cubic Al4STe3 in Pm-3m by r2SCAN-L (remark: doubtful: the cell and its end members may not have kept one structure) -> ΔE_mix vs. Fm-3m AlTe and Fm-3m AlS 59.23 meV atom⁻¹